Relaxed structures from a DFT study of OH adsorbed on Rh(111) precovered with 1.3 (Cp) per nm²

They can include metastable forms and reference structures, such as a clean host or a free molecule. Learned potentials proposed many of the starting structures, and made any amorphous part.

A slab (C10H11ORh100), relaxed in rev-vdW-DF2 with the first 50 atoms held:
122
Lattice="13.4753 0 0 -6.7377 11.67 0 0 0 22.5" pbc="T T F"
Rh 0 1.556 6
Rh 2.695 1.556 6
Rh 5.39 1.556 6
Rh 8.085 1.556 6
Rh 10.78 1.556 6
Rh -1.347 3.89 6
Rh 1.348 3.89 6
Rh 4.043 3.89 6
Rh 6.738 3.89 6
Rh 9.433 3.89 6
Rh -2.695 6.224 6
Rh 0 6.224 6
Rh 2.695 6.224 6
Rh 5.39 6.224 6
Rh 8.085 6.224 6
Rh -4.043 8.558 6
Rh -1.347 8.558 6
Rh 1.348 8.558 6
Rh 4.043 8.558 6
Rh 6.738 8.558 6
Rh -5.39 10.892 6
Rh -2.695 10.892 6
Rh 0 10.892 6
Rh 2.695 10.892 6
Rh 5.39 10.892 6
Rh 1.348 0.778 8.2
Rh 4.043 0.778 8.2
Rh 6.738 0.778 8.2
Rh 9.433 0.778 8.2
Rh 12.128 0.778 8.2
Rh 0 3.112 8.2
Rh 2.695 3.112 8.2
Rh 5.39 3.112 8.2
Rh 8.085 3.112 8.2
Rh 10.78 3.112 8.2
Rh -1.347 5.446 8.2
Rh 1.348 5.446 8.2
Rh 4.043 5.446 8.2
Rh 6.738 5.446 8.2
Rh 9.433 5.446 8.2
Rh -2.695 7.78 8.2
Rh 0 7.78 8.2
Rh 2.695 7.78 8.2
Rh 5.39 7.78 8.2
Rh 8.085 7.78 8.2
Rh -4.043 10.114 8.2
Rh -1.347 10.114 8.2
Rh 1.348 10.114 8.2
Rh 4.043 10.114 8.2
Rh 6.738 10.114 8.2
Rh 9.433 2.331 10.347
Rh 0.013 -0.001 10.361
Rh 2.711 0.004 10.38
Rh 5.375 0.003 10.381
Rh -1.34 2.336 10.352
Rh 1.353 2.349 10.379
Rh 4.038 2.348 10.374
Rh 6.731 2.356 10.392
Rh -2.686 4.681 10.355
Rh 0.016 4.663 10.374
Rh 2.695 4.669 10.375
Rh 5.381 4.661 10.38
Rh 8.085 4.671 10.352
Rh -1.345 7.014 10.38
Rh 1.348 6.996 10.364
Rh 4.038 6.992 10.364
Rh 6.736 6.997 10.359
Rh 9.415 7 10.408
Rh -5.378 9.33 10.365
Rh -2.699 9.332 10.376
Rh -0.019 9.328 10.378
Rh 2.686 9.331 10.354
Rh 5.392 9.331 10.358
Rh 1.333 11.666 10.357
Rh 4.044 11.667 10.352
Rh -0.022 1.546 12.524
Rh 2.692 1.539 12.51
Rh 8.101 1.545 12.524
Rh 10.782 1.543 12.523
Rh 5.411 1.57 12.524
Rh -1.35 3.868 12.523
Rh 9.481 3.855 12.503
Rh -2.687 6.183 12.517
Rh -0.016 6.227 12.511
Rh 5.378 6.272 12.49
Rh 1.361 8.565 12.518
Rh 4.038 8.579 12.524
Rh 6.725 8.573 12.522
Rh -5.422 10.906 12.515
Rh 0.032 10.91 12.512
Rh 2.7 10.897 12.523
Rh 5.387 10.891 12.527
Rh 6.777 3.878 12.585
Rh 8.086 6.196 12.601
Rh 2.694 6.251 12.6
Rh -4.068 8.545 12.598
Rh 1.333 3.885 12.707
Rh 4.049 3.889 12.679
Rh -1.337 8.548 12.694
Rh -2.698 10.907 12.698
O 7.282 5.109 14.25
C 2.72 5.682 14.638
C -3.578 8.81 14.639
C 1.972 3.431 14.738
C 3.449 3.428 14.727
H 8.037 4.679 14.703
C 1.537 4.8 14.706
C 3.898 4.792 14.686
C -2.216 8.241 14.696
C -1.259 9.312 14.73
C -3.409 10.275 14.699
C -2.006 10.588 14.732
H 4.883 5.122 15.026
H 1.386 2.606 15.148
H 4.036 2.599 15.125
H 0.57 5.143 15.081
H -2.021 7.232 15.064
H -0.249 9.231 15.135
H -4.197 10.937 15.065
H -1.583 11.505 15.144
H 2.73 6.635 15.179
H -4.402 8.328 15.177

A slab (C10H11ORh100), relaxed in rev-vdW-DF2 with the first 50 atoms held:
122
Lattice="13.4753 0 0 -6.7377 11.67 0 0 0 22.5" pbc="T T F"
Rh 0 1.556 6
Rh 2.695 1.556 6
Rh 5.39 1.556 6
Rh 8.085 1.556 6
Rh 10.78 1.556 6
Rh -1.347 3.89 6
Rh 1.348 3.89 6
Rh 4.043 3.89 6
Rh 6.738 3.89 6
Rh 9.433 3.89 6
Rh -2.695 6.224 6
Rh 0 6.224 6
Rh 2.695 6.224 6
Rh 5.39 6.224 6
Rh 8.085 6.224 6
Rh -4.043 8.558 6
Rh -1.347 8.558 6
Rh 1.348 8.558 6
Rh 4.043 8.558 6
Rh 6.738 8.558 6
Rh -5.39 10.892 6
Rh -2.695 10.892 6
Rh 0 10.892 6
Rh 2.695 10.892 6
Rh 5.39 10.892 6
Rh 1.348 0.778 8.2
Rh 4.043 0.778 8.2
Rh 6.738 0.778 8.2
Rh 9.433 0.778 8.2
Rh 12.128 0.778 8.2
Rh 0 3.112 8.2
Rh 2.695 3.112 8.2
Rh 5.39 3.112 8.2
Rh 8.085 3.112 8.2
Rh 10.78 3.112 8.2
Rh -1.347 5.446 8.2
Rh 1.348 5.446 8.2
Rh 4.043 5.446 8.2
Rh 6.738 5.446 8.2
Rh 9.433 5.446 8.2
Rh -2.695 7.78 8.2
Rh 0 7.78 8.2
Rh 2.695 7.78 8.2
Rh 5.39 7.78 8.2
Rh 8.085 7.78 8.2
Rh -4.043 10.114 8.2
Rh -1.347 10.114 8.2
Rh 1.348 10.114 8.2
Rh 4.043 10.114 8.2
Rh 6.738 10.114 8.2
Rh 9.433 2.331 10.346
Rh 0.013 -0.001 10.363
Rh 2.705 0.004 10.37
Rh 5.382 0.005 10.371
Rh -1.341 2.336 10.351
Rh 1.352 2.35 10.38
Rh 4.038 2.349 10.374
Rh 6.732 2.358 10.393
Rh -2.686 4.683 10.355
Rh 0.016 4.665 10.375
Rh 2.694 4.669 10.375
Rh 5.381 4.661 10.379
Rh 8.086 4.673 10.351
Rh -1.348 7.015 10.379
Rh 1.348 6.996 10.364
Rh 4.037 6.992 10.363
Rh 6.736 6.998 10.358
Rh 9.414 7.009 10.418
Rh -5.377 9.327 10.373
Rh -2.699 9.332 10.376
Rh -0.018 9.327 10.38
Rh 2.686 9.332 10.353
Rh 5.392 9.331 10.357
Rh 1.334 11.667 10.356
Rh 4.044 11.667 10.352
Rh -0.022 1.544 12.523
Rh 2.691 1.531 12.51
Rh 8.1 1.544 12.524
Rh 10.782 1.542 12.523
Rh 5.41 1.561 12.525
Rh -1.352 3.869 12.522
Rh 9.481 3.853 12.502
Rh -2.69 6.185 12.513
Rh -0.015 6.228 12.509
Rh 5.375 6.269 12.491
Rh 1.36 8.566 12.52
Rh 4.037 8.578 12.525
Rh 6.718 8.567 12.52
Rh -5.422 10.902 12.516
Rh 0.032 10.91 12.516
Rh 2.702 10.897 12.524
Rh 5.384 10.889 12.527
Rh 6.777 3.878 12.584
Rh 2.691 6.249 12.6
Rh 8.078 6.187 12.587
Rh -2.692 10.915 12.602
Rh 1.331 3.883 12.707
Rh 4.049 3.888 12.675
Rh -4.068 8.546 12.698
Rh -1.333 8.559 12.699
O 7.286 5.095 14.256
C 2.711 5.68 14.639
C -2.679 10.367 14.641
C 1.98 3.423 14.738
C 3.458 3.431 14.724
H 8.039 4.649 14.697
C 1.535 4.789 14.709
C 3.896 4.798 14.683
C -3.456 8.127 14.737
C -1.979 8.102 14.736
C -3.873 9.502 14.7
C -1.512 9.46 14.702
H 4.878 5.135 15.021
H 1.402 2.593 15.146
H 4.052 2.606 15.12
H 0.567 5.123 15.087
H -4.056 7.313 15.146
H -1.412 7.264 15.143
H -0.539 9.786 15.073
H -4.839 9.858 15.061
H 2.716 6.633 15.179
H -2.662 11.317 15.187

A slab (C10H11ORh100), relaxed in rev-vdW-DF2 with the first 50 atoms held:
122
Lattice="13.4753 0 0 -6.7377 11.67 0 0 0 22.5" pbc="T T F"
Rh 0 1.556 6
Rh 2.695 1.556 6
Rh 5.39 1.556 6
Rh 8.085 1.556 6
Rh 10.78 1.556 6
Rh -1.347 3.89 6
Rh 1.348 3.89 6
Rh 4.043 3.89 6
Rh 6.738 3.89 6
Rh 9.433 3.89 6
Rh -2.695 6.224 6
Rh 0 6.224 6
Rh 2.695 6.224 6
Rh 5.39 6.224 6
Rh 8.085 6.224 6
Rh -4.043 8.558 6
Rh -1.347 8.558 6
Rh 1.348 8.558 6
Rh 4.043 8.558 6
Rh 6.738 8.558 6
Rh -5.39 10.892 6
Rh -2.695 10.892 6
Rh 0 10.892 6
Rh 2.695 10.892 6
Rh 5.39 10.892 6
Rh 1.348 0.778 8.2
Rh 4.043 0.778 8.2
Rh 6.738 0.778 8.2
Rh 9.433 0.778 8.2
Rh 12.128 0.778 8.2
Rh 0 3.112 8.2
Rh 2.695 3.112 8.2
Rh 5.39 3.112 8.2
Rh 8.085 3.112 8.2
Rh 10.78 3.112 8.2
Rh -1.347 5.446 8.2
Rh 1.348 5.446 8.2
Rh 4.043 5.446 8.2
Rh 6.738 5.446 8.2
Rh 9.433 5.446 8.2
Rh -2.695 7.78 8.2
Rh 0 7.78 8.2
Rh 2.695 7.78 8.2
Rh 5.39 7.78 8.2
Rh 8.085 7.78 8.2
Rh -4.043 10.114 8.2
Rh -1.347 10.114 8.2
Rh 1.348 10.114 8.2
Rh 4.043 10.114 8.2
Rh 6.738 10.114 8.2
Rh 6.737 2.339 10.347
Rh 0.005 4.665 10.347
Rh -1.352 11.668 10.347
Rh -1.335 2.323 10.375
Rh 1.342 2.329 10.373
Rh 4.056 2.326 10.404
Rh 9.419 2.316 10.4
Rh 2.697 4.676 10.373
Rh 5.387 4.686 10.373
Rh 8.082 4.672 10.351
Rh 10.78 4.662 10.354
Rh -1.342 7.005 10.355
Rh 1.363 6.996 10.375
Rh 4.045 7.003 10.375
Rh 6.723 7.007 10.382
Rh 9.428 7.005 10.354
Rh -2.699 9.337 10.351
Rh 2.71 9.328 10.366
Rh 5.389 9.337 10.386
Rh 8.073 9.347 10.382
Rh 0.009 9.357 10.4
Rh -6.737 11.667 10.376
Rh -4.06 11.664 10.373
Rh 1.356 11.665 10.354
Rh 4.058 11.661 10.366
Rh 2.715 1.57 12.512
Rh 10.762 1.575 12.513
Rh -1.348 3.912 12.52
Rh 1.323 3.905 12.517
Rh 4.041 3.867 12.512
Rh 6.759 3.916 12.513
Rh 9.439 3.902 12.528
Rh -2.694 6.224 12.53
Rh -0.019 6.214 12.52
Rh 8.109 6.215 12.525
Rh -4.022 8.543 12.525
Rh -1.354 8.547 12.528
Rh 6.77 8.54 12.507
Rh 1.322 8.564 12.513
Rh -2.706 10.861 12.513
Rh 2.714 10.881 12.518
Rh 5.361 1.573 12.561
Rh 8.119 1.579 12.559
Rh 4.033 8.565 12.608
Rh -0.003 10.851 12.559
Rh 5.38 10.898 12.609
Rh -0.003 1.583 12.693
Rh 2.671 6.213 12.694
Rh 5.406 6.219 12.699
Rh -5.376 10.882 12.699
O 6.731 0.782 14.007
C 4.022 7.98 14.644
C 5.889 11.195 14.645
C 1.474 0.018 14.727
C 12.803 0.992 14.699
C 0.732 1.296 14.725
C 3.292 5.722 14.726
C 4.77 5.726 14.728
C 2.845 7.087 14.7
C 5.207 7.095 14.702
C 7.251 10.619 14.704
H 6.72 0.789 14.98
H 12.024 1.66 15.07
H 1.157 2.217 15.124
H 2.71 4.89 15.125
H 5.356 4.899 15.13
H 1.876 7.422 15.073
H 6.174 7.429 15.081
H 7.451 9.618 15.09
H -4.252 11.6 15.127
H 4.007 8.916 15.211
H 5.074 10.736 15.213

A slab (C10H11ORh100), relaxed in rev-vdW-DF2 with the first 50 atoms held:
122
Lattice="13.4753 0 0 -6.7377 11.67 0 0 0 22.5" pbc="T T F"
Rh 0 1.556 6
Rh 2.695 1.556 6
Rh 5.39 1.556 6
Rh 8.085 1.556 6
Rh 10.78 1.556 6
Rh -1.347 3.89 6
Rh 1.348 3.89 6
Rh 4.043 3.89 6
Rh 6.738 3.89 6
Rh 9.433 3.89 6
Rh -2.695 6.224 6
Rh 0 6.224 6
Rh 2.695 6.224 6
Rh 5.39 6.224 6
Rh 8.085 6.224 6
Rh -4.043 8.558 6
Rh -1.347 8.558 6
Rh 1.348 8.558 6
Rh 4.043 8.558 6
Rh 6.738 8.558 6
Rh -5.39 10.892 6
Rh -2.695 10.892 6
Rh 0 10.892 6
Rh 2.695 10.892 6
Rh 5.39 10.892 6
Rh 1.348 0.778 8.2
Rh 4.043 0.778 8.2
Rh 6.738 0.778 8.2
Rh 9.433 0.778 8.2
Rh 12.128 0.778 8.2
Rh 0 3.112 8.2
Rh 2.695 3.112 8.2
Rh 5.39 3.112 8.2
Rh 8.085 3.112 8.2
Rh 10.78 3.112 8.2
Rh -1.347 5.446 8.2
Rh 1.348 5.446 8.2
Rh 4.043 5.446 8.2
Rh 6.738 5.446 8.2
Rh 9.433 5.446 8.2
Rh -2.695 7.78 8.2
Rh 0 7.78 8.2
Rh 2.695 7.78 8.2
Rh 5.39 7.78 8.2
Rh 8.085 7.78 8.2
Rh -4.043 10.114 8.2
Rh -1.347 10.114 8.2
Rh 1.348 10.114 8.2
Rh 4.043 10.114 8.2
Rh 6.738 10.114 8.2
Rh 6.739 6.999 10.347
Rh 0.005 0.013 10.361
Rh 5.392 0 10.375
Rh 10.779 0.004 10.354
Rh 1.353 2.345 10.382
Rh 4.047 2.326 10.364
Rh 6.729 2.347 10.405
Rh 9.428 2.33 10.355
Rh -1.344 2.35 10.375
Rh -2.679 4.659 10.373
Rh 0.002 4.667 10.373
Rh 2.682 4.655 10.381
Rh 5.387 4.66 10.35
Rh 8.087 4.663 10.351
Rh -1.342 7.005 10.369
Rh 1.343 6.998 10.368
Rh 4.055 6.981 10.399
Rh 9.422 6.988 10.4
Rh -5.386 9.338 10.35
Rh -2.694 9.346 10.377
Rh -0.004 9.346 10.37
Rh 2.691 9.33 10.353
Rh 5.39 9.336 10.352
Rh -4.027 11.665 10.375
Rh 1.332 11.663 10.376
Rh -0.009 1.518 12.51
Rh 10.771 1.539 12.524
Rh 2.68 1.556 12.509
Rh 8.118 1.563 12.515
Rh 4.029 3.872 12.516
Rh 9.447 3.864 12.516
Rh -2.718 6.234 12.514
Rh 2.717 6.241 12.518
Rh -1.346 8.536 12.507
Rh -4.064 8.556 12.527
Rh 1.364 8.562 12.517
Rh 4.046 8.568 12.526
Rh 6.732 8.595 12.519
Rh -5.404 10.88 12.525
Rh 2.713 10.882 12.524
Rh 5.384 10.89 12.528
Rh 5.389 1.564 12.602
Rh 6.741 3.859 12.562
Rh 0.001 6.244 12.608
Rh 8.111 6.246 12.557
Rh 5.362 6.253 12.561
Rh -1.363 3.883 12.698
Rh 1.358 3.888 12.7
Rh -2.716 10.88 12.702
Rh 0.021 10.883 12.693
O 6.736 5.474 14.016
C 5.403 0.995 14.642
C 0 5.672 14.643
C 4.219 0.113 14.704
C 6.579 0.1 14.698
C -0.746 3.419 14.735
C 0.731 3.415 14.735
C -1.183 4.788 14.702
C 1.178 4.78 14.703
C -2.086 10.413 14.732
C -0.608 10.405 14.729
H 6.754 5.565 14.986
H 7.55 0.433 15.067
H 3.252 0.455 15.076
H -1.332 2.59 15.134
H 1.31 2.583 15.139
H -2.152 5.131 15.068
H 2.147 5.119 15.073
H -2.674 9.588 15.137
H -0.025 9.575 15.13
H 5.411 1.945 15.189
H 0.003 6.619 15.195
